Computed values

compound; space group; case; theory; remark; result
gallium aluminum arsenide GaAl2As3; No. 119; -; evGW0@r2SCAN; -; calculated minimum direct energy gap 2.131 eV
Pb2Sn2Se2TeS; Cm; -0.8% uniaxial strain along [010]; PBEsol; doubtful: this method may have relaxed the cell to another structure than the given one; min. optical phonon freq. at Γ (imag. as negative) 34.79 cm^-1
barium strontium antimonide BaSr2Sb2; No. 164; -; vdW-DF3-opt1; -; "elastic tensor component C13 24.62 GPa; elastic tensor component C33 27.40 GPa; elastic tensor component C44 20.99 GPa; isotropic Poisson ratio (VRH) 0.287; vL (polycrystal) 3.235 km s⁻¹; transverse wave speed cT in a polycrystalline solid 1.768 km s⁻¹"
Cu2HgSiSe2Te2; Fmm2; -; LDA; -; atomic volume 24 Å³/atom